Computed values

| Formula | Space group | System | Theory | Remark | Result |
|---|---|---|---|---|---|
| LaPtSn | P31m | neutral V_La center, supercell of 27 atoms | DFT (PBEsol) | - | density of states within about 0.4 eV of the Fermi level 0.411 states/eV per atom |
| Zn3Al2Te6 | R3 | neutral V_Al center (site 2 of 2), supercell of 33 atoms | DD-RSH-CAM | - | calculated widest gap near the Fermi level 1.836 eV; calculated gap between filled and empty levels 0.000 eV; net spin moment of the cell 1 μB; largest spin moment on one atom 0.157 μB |
| CaTlSCl | R3m | - | r²SCAN+rVV10 | - | volume 27.5 Å³ per atom |
| TiGeO4 | Pmc21 | - | CAM-B3LYP | - | calculated widest gap near the Fermi level 7.732 eV; calculated gap between filled and empty levels 7.732 eV |
| Hf3RhS6 | R-3 | - | DFT (PBEsol) | - | formation energy -1.43 eV per atom |
| TaWMo5 | I4mm | neutral V_Mo center (site 5 of 5), relative to the pure elements, supercell of 35 atoms | DFT (PBEsol) | - | formation energy 3.65 eV |
| Ag2CdGeSeTe3 | Cm | (010) surface plane, 8.8 Å thick | HSE06 hybrid DFT | - | calculated smallest direct gap 1.360 eV |
| AgCu2Al | Pmmn | - | HISS | - | calculated band gap 0.00 eV |
| pyrochlore Sc2Mn2O7 | - | Ti_Sc center, 1 out of 8 | r²SCAN+rVV10 | doubtful: the cell isn't fully relaxed | net spin moment of the cell 25 μB; largest spin moment on one atom 2.849 μB |
| Cu2Ga2SeTe3 | Cm | - | DFT (PBEsol) | - | volume 25.5 Å³ per atom |
| VPt5Ni6 | Immm | - | DFT (PBEsol) | - | volume 12.5 Å³ per atom |
| Fe3Co4 | R-3m | - | r²SCAN+rVV10 | - | density of states within about 0.4 eV of the Fermi level 0.465 states/eV per atom; spin polarisation near the Fermi level -48.03 %; largest spin moment on one atom 3.053 μB |